{"compound": "isolated Ti adatom on W(110) under 3% biaxial tensile strain", "method": "RPBE", "remark": "the same calculation in r2SCAN+rVV10 missed its lab check on metal adatoms", "ΔE_ads from the free atom (negative = exothermic) [eV]": -5.067}
{"compound": "one Co atom adsorbed on Cu(111) containing 25 at.% Co in the topmost layer", "method": "PBEsol", "remark": "the same calculation in r2SCAN+rVV10 missed its lab check on metal adatoms; the added element's arrangement is assumed", "ΔE_ads from the free atom (negative = exothermic) [eV]": -4.148}
{"compound": "individual molybdenum adatom on a two-monolayer pseudomorphic silver film on Pt(111)", "method": "RPBE", "remark": "the same calculation in r2SCAN+rVV10 missed its lab check on metal adatoms; the added element's arrangement is assumed", "ΔE_ads from the free atom (negative = exothermic) [eV]": -1.519}
{"compound": "Pt_1 on Ir(110)", "method": "PBEsol", "remark": "the same calculation in r2SCAN+rVV10 missed its lab check on metal adatoms", "ΔE_ads from the free atom (negative = exothermic) [eV]": -6.629}